DFT results

Task: estimate the the study of doping limits (r2SCAN, against HSE06's band edges) result for AlN (aluminium nitride).
Answer: n-type doping limit below the CBM -0.21 eV, lowest Fermi level attainable by p-type doping, referenced to the VBM 0.23 eV and larger of the doping-limit offsets E_C − E_lim(n) and E_lim(p) − E_V 0.23 eV

Q: What does the study of doping limits (r2SCAN, against HSE06's band edges) give for monoclinic Cu4ZnGe2S7 in Cc?
A: The n-type doping limit below the CBM is 0.98 eV, the lowest Fermi level attainable by p-type doping, referenced to the VBM is 0.31 eV and the larger of the doping-limit offsets E_C − E_lim(n) and E_lim(p) − E_V is 0.98 eV.

Q: What does the study of doping limits (r2SCAN+rVV10, against HSE06's band edges) give for hexagonal La3CuSiS7 in P6_3?
A: The n-type doping limit below the CBM is 0.33 eV and the lowest Fermi level attainable by p-type doping, referenced to the VBM is -0.02 eV.

Task: estimate the the study of doping limits (r2SCAN, against HSE06's band edges) result for orthorhombic Sr2BiVO6 in Cmc2_1.
Answer: n-type doping limit below the CBM 0.93 eV and lowest Fermi level attainable by p-type doping, referenced to the VBM 0.66 eV